Calculated properties

Q: What does r2SCAN with a full core hole give for an O atom (neighbours Ga at 1.89 Å (which has 4 O), In at 2.13 Å (5 O), In at 2.19 Å (6 O)) in amorphous In-Ga-Zn oxide (In:Ga:Zn = 10:1:1) (defect-free, quenched sample 5, 1 eV broadening, energy scale calibrated to ZnO's measured peak) (remark: not checked against measurements; a learned potential made the glass)?
A: The absolute height of the 1st of 3 peaks in the oxygen K-edge absorption spectrum is 0.90 Mb, the O K-edge XAS peak cross-section (peak 2 of 3) is 0.95 Mb and the O K-edge absorption cross section at the 3rd of 3 peaks is 0.38 Mb.

Task: estimate the r2SCAN with half a core hole result for an O atom (neighbours Ga at 1.81 Å (which has 4 O), Zn at 1.93 Å (4 O), Zn at 1.93 Å (4 O)) in InGaZnO4 (amorphous, low density, 5.53 g/cm³) (pristine structure from quench run 8, 1 eV line broadening, absolute energy scale set by the measured peak of ZnO) (remark: not checked against measurements; a learned potential made the glass).
Answer: O K-edge XANES peak cross-section (only peak) 1.52 Mb

Q: What does LAK with a full core hole on r2SCAN geometries give for an O atom (of a hydroxyl; neighbours Ga at 1.83 Å (which has 4 O), Ga at 1.94 Å (4 O); H at 1.006 Å; 1.01 Å from the defect) at interstitial H (charge +1; as a hydroxyl; nearest metals Ga at 2.3 Å, Ga at 2.4 Å, Ga at 2.4 Å, Ga at 2.5 Å and Ga at 2.9 Å) in amorphous Ga2O3 (1 eV broadening, energy scale calibrated to ZnO's measured peak) (remark: not checked against measurements; a learned potential made the glass)?
A: The O K-edge XANES peak cross-section (only peak) is 1.78 Mb.

Task: estimate the LAK with a full core hole on r2SCAN geometries result for an O atom (neighbours In at 2.12 Å (which has 5 O), In at 2.12 Å (6 O), In at 2.18 Å (6 O), Zn at 2.32 Å (5 O)) in amorphous In-Zn oxide (In:Zn = 5:1) (defect-free, quenched sample 7, 1 eV broadening, energy scale calibrated to ZnO's measured peak) (remark: not checked against measurements; a learned potential made the glass).
Answer: absolute height of the 1st of 4 peaks in the oxygen K-edge absorption spectrum 1.00 Mb, O K-edge XAS peak cross-section (peak 2 of 4) 0.59 Mb, O K-edge absorption cross section at the 3rd of 4 peaks 0.54 Mb and absolute height of the 4th of 4 oxygen K-edge XAS peaks 0.38 Mb

Task: estimate the LAK with a full core hole on r2SCAN geometries result for an O atom (neighbours In at 2.15 Å (which has 5 O), In at 2.15 Å (6 O), In at 2.15 Å (5 O)) in amorphous oxide of In and Ga in the atomic ratio 1:1 (pristine structure from quench run 6, 1 eV line broadening, absolute energy scale set by the measured peak of ZnO) (remark: not checked against measurements; a learned potential made the glass).
Answer: absolute height of the 1st of 3 peaks in the oxygen K-edge absorption spectrum 1.22 Mb, O K-edge XAS peak cross-section (peak 2 of 3) 0.78 Mb and O K-edge absorption cross section at the 3rd of 3 peaks 0.63 Mb

Task: estimate the r2SCAN with a full core hole result for an O atom (neighbours Ga at 1.83 Å (which has 4 O), Zn at 1.92 Å (4 O), In at 2.09 Å (6 O)) in In-Ga-Zn oxide (amorphous, 2:3:1 metal atomic ratio) (pristine structure from quench run 7, 1 eV line broadening, absolute energy scale set by the measured peak of ZnO) (remark: not checked against measurements; a learned potential made the glass).
Answer: absolute height of the 1st of 2 peaks in the oxygen K-edge absorption spectrum 0.91 Mb and O K-edge XAS peak cross-section (peak 2 of 2) 0.94 Mb

Q: What does LAK with a full core hole on r2SCAN geometries give for an O atom (neighbours Ga at 1.82 Å (which has 4 O), Zn at 2.08 Å (4 O), Zn at 2.09 Å (4 O), In at 2.26 Å (4 O); 2.1 Å from the defect) at an O vacancy (charge 0; the missing O was bonded to 1 In and 2 Ga; nearest metals In at 1.6 Å, Ga at 1.7 Å, Ga at 2.2 Å, Zn at 3.4 Å and Zn at 3.5 Å) in In-Ga-Zn oxide (amorphous, 2:1:1 metal atomic ratio) (smeared by 1 eV, energy axis anchored to the peak position measured for ZnO) (remark: not checked against measurements; a learned potential made the glass)?
A: The absolute height of the 1st of 4 peaks in the oxygen K-edge absorption spectrum is 1.14 Mb, the O K-edge XAS peak cross-section (peak 2 of 4) is 0.73 Mb, the O K-edge absorption cross section at the 3rd of 4 peaks is 0.46 Mb and the absolute height of the 4th of 4 oxygen K-edge XAS peaks is 0.48 Mb.

Q: What does r2SCAN with half a core hole give for an O atom (neighbours Ga at 1.88 Å (which has 4 O), Ga at 1.93 Å (4 O), In at 2.31 Å (6 O); 2.22 Å from the defect) at an O vacancy (charge +2; the missing O was bonded to 1 Ga and 2 Zn; nearest metals Ga at 2.2 Å, Zn at 2.4 Å, Zn at 2.6 Å, Ga at 3.2 Å and Ga at 3.5 Å) in amorphous In-Ga-Zn oxide (In:Ga:Zn = 1:4:1) (1 eV broadening, energy scale calibrated to ZnO's measured peak) (remark: not checked against measurements; a learned potential made the glass; includes a lasting rearrangement of the glass)?
A: The absolute height of the 1st of 3 peaks in the oxygen K-edge absorption spectrum is 0.97 Mb, the O K-edge XAS peak cross-section (peak 2 of 3) is 0.92 Mb and the O K-edge absorption cross section at the 3rd of 3 peaks is 0.90 Mb.